W(110) with Ru in a quarter of its top layer was studied in RPBE (remark: the added element's arrangement is assumed), where its vacuum work function equals 4.60 eV.
The band of the antisymmetric deformation of SiH3 bonded to Si (mixed with the scissor of SiH2 bonded to C and Si; 2 modes per cell) at the reacting site after the step Si2H6(g) → Si2H5* + H* (at the two atoms of one dimer (bare Si and bare C)) on clean Si(001)-2×1 (2.4 nm² cell) was studied in r2SCAN+rVV10 (remark: the product may have lower forms), where its relative weight of the specified vibration in the band equals 76 %.
Within ωB97M(2)//PBE0-D3(BJ), the gas-phase reaction MoCpH(CO)3 + NH3 → MoH(NH2)(CO)3 + CpH (remark: not checked against measurements; the saddle lies below the separated products; the barrier from the reactants' complex may be much higher) is found to have an enthalpy of activation at 298 K (one step, relative to separated reactants) of 215.0 kJ/mol.
an unsupported (101) slab of rutile GeO2 (space group P42/mnm) containing 6 cation layers (2 by 1 cell, each surface having taken up 2 H2O for every 46 Å²) was studied in PBEsol on r2SCAN+rVV10 geometries (remark: not checked against measurements), where its energy relative to bulk rutile (P42/mnm) and isolated H2O at 0 K equals 99.9 meV per cation.
NEt3 adsorbed on amorphous SiO2 with 4.1 OH per nm² (molecularly adsorbed at 0.69 per nm²) was studied in HSE06-D3//r2SCAN+rVV10 (remark: the same calculation in r2SCAN+rVV10 missed its lab check; one small patch, and a learned potential made the glass; the surface is metastable, as it has a lower form; at best metastable, as a reacted form is lower in r2SCAN+rVV10), where its binding energy to the surface (negative if bound) equals -1.03 eV.
Within r2SCAN on r2SCAN+rVV10 geometries, a C atom (bonded to 3 H and C; C-C 1.51 Å) of intact adsorbed acetylacetone (enol) on bare Ir(111) surface (adsorbate coverage of 0.98 per nm²) is found to have a ground-state q_Bader(C) of 0.00 e, a net Bader charge of the core-ionized carbon atom, core-hole charge included of -1.11 e and an adsorbate's uptake of Bader electrons in response to core ionisation (overstates the charge transfer) of 0.60.
Within ωB97M-V//PBE0-D3(BJ), the gas-phase reaction AlCl3 + HF → AlFCl2 + HCl (remark: not checked against measurements; the saddle lies below the separated products; the reactants first form a complex; the barrier from the reactants' complex may be much higher) is found to have an enthalpy of activation at 298 K (one step, relative to separated reactants) of -40.7 kJ/mol, a one-step free-energy barrier at T = 298 K and p = 1 bar, measured from the isolated reactants of -1 kJ/mol, a one-step free-energy barrier at T = 500 K and p = 1 bar, measured from the isolated reactants of 27 kJ/mol and a one-step free-energy barrier at T = 700 K and p = 1 bar, measured from the isolated reactants of 55 kJ/mol.
Br bound to a monovacancy in Ru (P63/mmc) (Br coordinated by 12 Ru, vacancy formation energy included, Br referenced to gas-phase Br2) was studied in DFT (r2SCAN) (remark: not checked against measurements), where its solution energy without ZPE correction equals 4.07 eV and its dissolution energy including zero-point vibrational energy equals 4.08 eV.
An O atom (bonded to 1 In, 1 Ga and 2 Zn; 3.47 Å from the defect) at interstitial H (charge +1; as a hydroxyl; nearest metals Ga at 2.3 Å, Zn at 2.6 Å, Zn at 2.7 Å, Ga at 2.9 Å and In at 3.1 Å) in amorphous InGaZnO4 of low density (5.53 g/cm³) was studied in LAK on r2SCAN geometries (remark: such values missed their lab check; a learned potential made the glass), where its ¹⁷O quadrupolar coupling constant C_Q equals 3.32 MHz.
Within DFT (r2SCAN), the F_i defect in sinoite (Si2ON2) (remark: the spin is unsure; a lower state may be missing) is found to have a number of unpaired electrons in the +1 charge state of 0.0, a number of unpaired electrons in the 0 charge state of 1, a number of unpaired electrons in the -1 charge state of 0.0 and a m_loc(F), q = 0, PAW-sphere projection of 0.36 Bohr magnetons.
Within r2SCAN + T-matrix and Boltzmann transport, the Sn_Al defect in α-Al2O3 (R-3c) (+1 charge state, 1 × 10²⁰ defects per cm³, at 300 K within the relaxation time approximation, excluding scattering by free carriers) (remark: this method missed its lab check on dopants that give free carriers; the defect's scattering is probably a little low) is found to have a ν at 50% cumulative κ_L of 4.2 THz and a phonon MFP at 50% thermal conductivity accumulation of 40 nm.
gaseous CH2CHCHCCH2 (10 Pa in 100 Pa of N2) was studied in unimolecular rate theory on ωB97M-V//PBE0-D3(BJ) (remark: this method missed its lab check on main-group rates; faster routes may be missing), where its log10 of the upper limit to the total single-step unimolecular decomposition rate in s⁻¹ at 100 °C equals -32.5, its log10 of the upper limit to the total single-step unimolecular decomposition rate in s⁻¹ at 200 °C equals -22.0, its log10 of the upper limit to the total single-step unimolecular decomposition rate in s⁻¹ at 300 °C equals -15.1, its log10 of the upper limit to the total single-step unimolecular decomposition rate in s⁻¹ at 400 °C equals -10.3 and its lower bound on the temperature at which the total one-step unimolecular decomposition rate reaches 0.01 s⁻¹ equals 685 °C.
Within rev-vdW-DF2, subsurface hydrogen occupying an interstitial position in Cu(111) (weakest-bound H at 15.8 atoms/nm² (8/cell), most stable site at 2.15–4.3 Å depth, others still adsorbed) is found to have a frequency ν of the softest of the three localized H modes with the host held fixed of 663 cm^-1, a vibrational wavenumber of H in the frozen host (intermediate mode of three) of 701 cm^-1 and a H local vibrational mode (LVM) frequency, highest of three, host frozen of 726 cm^-1.
Within ωB97X-D3(BJ), gaseous B(OH2)⁺ (singlet, cation of: aquaboron) is found to have an ω_harm (mode 1 of 6, numbered by increasing wavenumber) of 326 cm^-1, an ω_harm (mode 2 of 6, numbered by increasing wavenumber) of 676 cm^-1, an ω_harm (mode 3 of 6, numbered by increasing wavenumber) of 715 cm^-1, an ω_harm (mode 4 of 6, numbered by increasing wavenumber) of 1597 cm^-1, an ω_harm (mode 5 of 6, numbered by increasing wavenumber) of 3538 cm^-1 and an ω_harm (mode 6 of 6, numbered by increasing wavenumber) of 3626 cm^-1.
An In atom (bonded to 5 O at 2.07 to 2.21 Å) in a-In–Ga–Zn–O with cation ratio In:Ga:Zn = 10:1:1 (non-defective cell, melt-quench realization 1) was studied in DFT (r2SCAN) (remark: such values missed their lab check, which had only other elements; a learned potential made the glass; the sign means little, as η is near 1), where its ¹¹⁵In NMR quadrupolar coupling parameter C_Q equals 197 MHz and its EFG asymmetry parameter η equals 0.93.
Within ωB97M-V//ωB97X-D3(BJ), anion fragmentation (CF3SF5⁻ → SF5 + CF3⁻, gas phase) (parent molecule: trifluoromethylsulfur pentafluoride) (remark: not checked against measurements) is found to have an energy change on dissociation at 0 K of 2.44 eV.
YPd (Cmcm) was studied in PBEsol + Boltzmann transport (remark: the same calculation in r2SCAN missed its lab check), where its a-axis electron mean free path at 295 K, ρλ/ρ_ph equals 8.39 nm, its electron mean free path λ along b at 295 K, from the ρλ product and the phonon-limited resistivity equals 8.81 nm, its electron mean free path λ along c at 295 K, from the ρλ product and the phonon-limited resistivity equals 8.54 nm, its electron mean free path along [100], weighted by contribution to the current, at 295 K equals 9.12 nm, its current-weighted electron mean free path along the b axis at 295 K equals 9.13 nm and its current-weighted average electronic mean free path in the c direction at 295 K equals 9.05 nm.
The N_i defect in m-HfO2 (most stable configuration of each charge state) was studied in hybrid DFT (HSE06) (remark: not checked against measurements), where its (+/2+) double donor level above the valence band equals 2.01 eV, its rate of change with pressure of E_T − E_V for the (+2/+1) level equals -16 meV/GPa and its pressure coefficient of E_C − ε(+2/+1) equals 16 meV/GPa.
Within rev-vdW-DF2, CHCHC on Rh(211) with 5.6 preadsorbed O atoms per nm² (simulation cell of 1.07 nm² in the surface plane) (remark: the search may have missed a lower arrangement of the layer) is found to have a sum of net atomic Bader charges over the adsorbate of -0.33 e, a ΔΦ_ads of -0.38 eV and a highest harmonic wavenumber of the adsorbate of 3034 cm^-1.
regular Si-O bond near the a-SiO2/a-InGaZnO4 interface (0.4 Å into the amorphous InGaZnO4 from interface 1, total charge 0, reaction: among the atoms of Si-O + a free H atom, a step that breaks In-O, In-O and Zn-O and forms In-O, Zn-O, Zn-O and O-H) was studied in DFT (r2SCAN) (remark: one path at one site in one model; a more direct path may be much lower; only H's modes are counted; not checked against measurements), where its ΔZPE of the forward barrier for H equals -0.014 eV, its zero-point energy correction to the forward activation energy, with deuterium equals -0.010 eV, its ZPE correction to the reverse activation energy (H) equals -0.219 eV, its zero-point vibrational energy correction to the reverse activation barrier, deuterium isotope equals -0.155 eV, its zero-point energy contribution to ΔE of reaction, with hydrogen equals 0.205 eV and its zero-point energy correction to the reaction energy, with deuterium equals 0.145 eV.
The reaction [C5H7O2]* + Ru(tmm)(CO)3 → [C5H7O2]Ru(tmm)(CO)2* + CO (Ru(tmm)(CO)3 = tricarbonyl(trimethylenemethane)ruthenium) at a full inhibitor layer of acetylacetone (enol) (bound by Hacac → C5H7O2* + ½ H2; 3.4 per nm²), less one molecule per cell, on clean TiN(100) surface (1.78 nm² slab cell, gas phase at 10 Pa) was studied in transition-state theory on r2SCAN+rVV10 (remark: not checked against measurements; a structure isn't fully relaxed; from a constrained structure, not a true saddle; its electronic state is in doubt; the final products' energy is unknown; with estimated vibrations), where its log10 of the site-normalized net reaction rate in s⁻¹ at 150 °C, with competing channels neglected equals -25.8, its log10 of the site-normalized net reaction rate in s⁻¹ at 250 °C, with competing channels neglected equals -21.4 and its log10 of the site-normalized net reaction rate in s⁻¹ at 350 °C, with competing channels neglected equals -18.3.
The initial uptake of (1-ethyl-1,4-cyclohexadiene)(ethylbenzene)ruthenium after the inhibitor butanal (100 Pa; a layer with a one-molecule gap in each cell wherever it stays) on clean TiN(100) versus NH2/NH-terminated amorphous Si3N4 (4.3 and 4.3 nm⁻², respectively) (precursor gas at 10 Pa) was studied in transition-state theory on optB88-vdW//r2SCAN+rVV10 (no better than guessing on published processes) (remark: r2SCAN+rVV10 missed its lab check on sticking probabilities; first steps on ideal surfaces, not a film's selectivity; one patch of a glass that a learned potential made; the limits are for a further step that takes 1 s or no time; the slab has a lower form; this approach missed its lab check on selectivity; uptake on Si3N4 is rough; uptake on TiN(100) is rough), where its lower limit of log10 of the uptake rate on TiN(100) over that on Si3N4 at 150 °C equals -16.8, its lower limit of log10 of the uptake rate on TiN(100) over that on Si3N4 at 250 °C equals -13.3, its lower limit of log10 of the uptake rate on TiN(100) over that on Si3N4 at 350 °C equals -11.0, its upper bound of the log10 uptake-rate ratio of TiN(100) to Si3N4 at 150 °C equals -10.2, its upper bound of the log10 uptake-rate ratio of TiN(100) to Si3N4 at 250 °C equals -9.5 and its upper bound of the log10 uptake-rate ratio of TiN(100) to Si3N4 at 350 °C equals -8.9.
wurtzite AlN with Zn on 16.7% of the cation sites and Zr on 16.7% of the cation sites (stress-free, one quasi-random Al32Zn8Zr8N48 cell) was studied in r2SCAN+rVV10, where its average Bader charge of Al equals 2.49 e, its average Bader charge of Zn equals 1.09 e, its average Bader charge of Zr equals 2.29 e and its average Bader charge of N equals -2.23 e.
Within ωB97M-V/SMD//B3LYP-D4, Ge-H bond oxidation by H2O2 in water (SiGe cluster model Ge(SiH3)3-H) (one-step oxidation, [etchant] = 1 M, 3 extra explicit H2O) (remark: this method missed its lab check; probably too high, as this functional overestimates saddles with a long O-O bond) is found to have an electronic energy of the transition state relative to the separated reactants (Ge-O forms, H-O forms, Ge-H breaks, O-O breaks and 4 H transfers) of 118.6 kJ/mol.
Within rev-vdW-DF2, a 6-layer stack of H-MoTe2 in AbA BcB AbA BcB AbA BcB stacking (sites lettered from the bottom, anions in capitals) (remark: not checked against measurements) is found to have a lattice constant (fixed at the monolayer value) of 3.523 Å, a layer-layer binding energy per vdW interface of 22.84 meV/Å^2, an electrostatic potential offset between vacuum plateaus (top minus bottom) of -58.3 mV and a 2D sheet polarization normal to the plane (positive toward the top) of -0.516 pC/m.
Within HSE06 (partly with r2SCAN force constants) + T-matrix and Boltzmann transport, the P_Mg defect in MgO (1×10²⁰ cm⁻³ of defects in the +3 charge state, neglecting phonon-carrier scattering) (remark: the same calculation in r2SCAN missed its lab check on dopants that give free carriers) is found to have an average phonon-defect scattering rate at 2 THz due to the mass difference only of 0.0072 ns⁻¹, an average phonon-defect scattering rate at 3 THz due to the mass difference only of 0.041 ns⁻¹, an average phonon-defect scattering rate at 4 THz due to the mass difference only of 0.16 ns⁻¹, an average phonon-defect scattering rate at 6 THz due to the mass difference only of 1.5 ns⁻¹, an average phonon-defect scattering rate at 8 THz due to the mass difference only of 15 ns⁻¹ and an average phonon-defect scattering rate at 12 THz due to the mass difference only of 5.0 ns⁻¹.
A Ga atom (bonded to 4 O; 2.70 Å from the defect) at interstitial H (charge +1; as a hydroxyl; nearest metals Ga at 2.4 Å, Ga at 2.7 Å, In at 2.8 Å, Ga at 3.1 Å and Ga at 3.4 Å) in a-In–Ga–Zn–O with cation ratio In:Ga:Zn = 3:2:1 was studied in DFT (r2SCAN) (remark: not checked against measurements; a learned potential made the glass; without the cell's charged background, about 0.2 eV higher per unit of positive charge; with the core hole its sign may differ), where its initial-state Ga 1s binding energy relative to the average for gallium in the defect-free film equals 0.07 eV and its initial-state ΔBE(Ga 1s) vs. the same atom without the defect equals 0.17 eV.
Within rev-vdW-DF2, atomic I adsorbed on Si-terminated C54-TiSi2(111) precovered with 8.8 Br per nm² (1.36 nm² cell) (remark: the surface itself rearranges; the layer has a lower arrangement that the search missed; the search may have missed a lower arrangement of the layer; may include a further rebuilding of the surface; the layer is metastable) is found to have a sum of net atomic Bader charges over the adsorbate of -0.36 e, a ΔΦ_ads of 0.15 eV and a highest harmonic wavenumber of the adsorbate of 129 cm^-1.
Within r2SCAN-D4//ωB97X-D3(BJ), gaseous CuBr2 (name: copper dibromide) (remark: not checked against measurements; the double hybrid and the other functionals disagree) is found to have a vertical electron affinity EA_v of 3.68 eV, an adiabatic EA of 3.68 eV and a VDE (anion) of 3.80 eV.
Within PBE0-D3(BJ)//ωB97X-D3(BJ), the gas-phase dissociative electron attachment e⁻ + AsH(OMe) → AsH⁻ + OCH3 (remark: not checked against measurements) is found to have a thermochemical reaction threshold ΔE(0 K) of 1.64 eV.
Within ωB97M-V/SMD//B3LYP-D4, the first transition state in the aqueous cleavage of the Si-O bond of Si(OH)2-O in the ring Si(OH)2O(Si(OH)2O) (a cluster model of strained SiO2) by F⁻ (3 further explicit waters, etchant at 1 mol/L, associative path; at this point: Si-F forms) is found to have a Si–O(leaving group) Wiberg bond index of 0.64, an IAO net charge q(Si) of the central atom of 1.92 e, a leaving O atom charge (IAO) of -1.06 e and a Si-F WBO (bond being formed) of 0.11.
Within TASK on r2SCAN geometries, F-43m 3C-SiC with Ga impurities filling 3.7% of the C sites (N_Ga = 1.8×10²¹ cm⁻³) (periodic dopants in the neutral charge state, lattice vectors of the r2SCAN-relaxed undoped host, spin-orbit effects omitted) (remark: not checked against measurements; the valence band edge is ill-defined) is found to have a calculated mean energy of the minority-spin Ga p level in the gap (above the valence band edge) of 1.16 eV, a calculated bottom of the minority-spin Ga p level in the gap (above the valence band edge) of 0.23 eV, a calculated top of the minority-spin Ga p level in the gap (above the valence band edge) of 1.81 eV, a filling of the minority-spin Ga p level in the gap of 70 % and a share on Ga of the minority-spin Ga p level in the gap of 32 %.